r2SCAN+rVV10 predicts that SBr3Cl (space group Pmn21) has an electron density of states mass of 4.9 m_e, an effective density of conduction states at 300 K of 2.8e+20 per cm³, a distance to the next conduction band of 0.00 eV, a hole mass of 1.0 m_e, a hole density of states mass of 3.2 m_e and an effective density of valence states at 300 K of 1.4e+20 per cm³. r²SCAN predicts that Cs2UF8 (space group Imm2) has an electron density of states mass of 33 m_e, an effective density of conduction states at 300 K of 4.8e+21 per cm³, a distance to the next conduction band of 0.03 eV, a hole mass of 45 m_e, a hole density of states mass of 26 m_e and an effective density of valence states at 300 K of 3.4e+21 per cm³. r²SCAN predicts that Rb3Th2NpN6 (space group C2/m) has an electron density of states mass of 28 m_e, an effective density of conduction states at 300 K of 3.8e+21 per cm³, a distance to the next conduction band of 0.44 eV, a hole mass of 1.5 m_e, a hole density of states mass of 3.3 m_e and an effective density of valence states at 300 K of 1.5e+20 per cm³. r2SCAN+rVV10 gives Cs2AsH (space group Cmcm) an electron density of states mass of 0.34 m_e, an effective density of conduction states at 300 K of 4.9e+18 per cm³, a distance to the next conduction band of 0.47 eV, a hole mass of 2.3 m_e, a hole density of states mass of 4.7 m_e and an effective density of valence states at 300 K of 2.6e+20 per cm³. r²SCAN predicts that LiSr4B3N6 (space group Im-3m) has an electron density of states mass of 0.39 m_e, an effective density of conduction states at 300 K of 6.2e+18 per cm³, a distance to the next conduction band of 0.85 eV, a hole mass of 0.91 m_e, a hole density of states mass of 1.8 m_e and an effective density of valence states at 300 K of 6e+19 per cm³. r2SCAN+U predicts that MgZnNiTi3O9 (space group P3) has an electron density of states mass of 9.1 m_e, an effective density of conduction states at 300 K of 6.9e+20 per cm³, a distance to the next conduction band of its spin of 0.03 eV, a distance to the conduction bottom of the other spin of 0.05 eV, a hole mass of 10 m_e and a hole density of states mass of 8.8 m_e. r²SCAN gives La2O2(SO4) (space group I-42m) an electron density of states mass of 2.6 m_e, an effective density of conduction states at 300 K of 1.1e+20 per cm³, a distance to the next conduction band of 0.06 eV, a hole mass of 2.8 m_e, a hole density of states mass of 12 m_e and an effective density of valence states at 300 K of 1.1e+21 per cm³. r²SCAN predicts that BaMgP2O7 (space group P21/c) has an electron density of states mass of 0.52 m_e, an effective density of conduction states at 300 K of 9.4e+18 per cm³, a distance to the next conduction band of 0.92 eV, a hole mass of 16 m_e, a hole density of states mass of 11 m_e and an effective density of valence states at 300 K of 9.5e+20 per cm³.